Q: What does PBEsol give for a neutral Zr-on-Hf antisite in Zr2HfSiO8 [Cmmm] (48-atom cell)?
A: The calculated maximum bandgap in the neighbourhood of the Fermi energy is 2.397 eV and the calculated E$_{gap}$ (HOMO-LUMO) is 2.397 eV.

Q: What does r2SCAN0 give for Li$_{4}$Mn$_{3}$Nb$_{3}$O$_{16}$Te$_{2}$ [Cm, monoclinic] (remark: not the ground state)?
A: The calculated maximum bandgap in the neighbourhood of the Fermi energy is 2.756 eV, the calculated E$_{gap}$ (HOMO-LUMO) is 2.756 eV and the maximum local spin moment is 4.589 μ_B.

Q: What does PBEsol0 give for In2PAs [R3m]?
A: The calculated maximum bandgap in the neighbourhood of the Fermi energy is 1.171 eV and the calculated E$_{gap}$ (HOMO-LUMO) is 1.171 eV.

Q: What does PBE give for a neutral vacancy on the selenium sublattice in ordered Cd$_{0.5}$Hg$_{0.5}$S$_{0.75}$Se$_{0.25}$ [R3m, rhombohedral] (32 atoms/cell)?
A: The calculated maximum bandgap in the neighbourhood of the Fermi energy is 0.470 eV and the calculated E$_{gap}$ (HOMO-LUMO) is 0.470 eV.